Calculated properties

NbSSe in P63mc, sheet, 2 layers
functional: DFT (r2SCAN)
remark: doubtful
work function: 5.79 eV

SnSi4C3Ge2 in R3m
functional: WC
remark: doubtful: it includes the strain energy of another functional's geometry
formation energy: 0.41 eV/atom

MoPb₂ in P6₄22, hexagonal
functional: revPBE
remark: doubtful: it includes the strain energy of another functional's geometry
formation energy: 0.83 eV/atom

Ca₂Sn in Pnma, orthorhombic, (001) slab, thickness t = 9.6 Å
functional: DFT (PBE)
work function: 3.08 eV

Ga₃In₂Sb₅ in R3m, rhombohedral, (11-20) slab, thickness t = 8.9 Å
functional: DFT (PBEsol)
mean distance to the nearest neighbour: 2.689 Å
distance between the film's outermost nuclei: 7.713 Å
shortest distance between two atoms: 2.626 Å

VAsBr in P3m1, trigonal, 2D slab, 3L
functional: PBE+D3(BJ)
net magnetic moment: 0.21 μB/atom

InAlO₃ in R3c, rhombohedral
functional: MACE-MPA-0 (machine-learned potential)
volume: 10.6 Å³/atom

TaSiC₂ in P3m1, trigonal, As_C (site 3 of 6), 1 out of 18
functional: PET-OMAD-S (machine-learned potential)
substitution energy: 1.49 eV